Simulation summary

Hg₂Mg₃Se₃Te₂ in Cm | r2SCAN | computed VBM–CBM gap 1.03 eV
CaMg₂Cu₂ in C2/m, neutral boron interstitial (Bᵢ), 45-atom cell | LDA | N(E) within ~0.4 eV of E_F 0.450 states/eV per atom
tetragonal AgInS₂, copper replacing silver (Cu(Ag)), 1 in 8 | HSE06 | computed largest gap near E_F 1.379 eV | computed energy gap between occupied and unoccupied states 1.379 eV [expt.: undoped AgInS2 (chalcopyrite, I-42d): band gap 1.9 eV (direct, at unspecified low temperature, electroreflectance)]
Ti₄WAl₂C₃ in R3m, neutral missing titanium atom (v(Ti)) (site 4 of 4), 40-atom cell | r2SCAN | mean outward relaxation of the nearest neighbours around the defect 0.049 Å | maximum change in position of a host atom 0.060 Å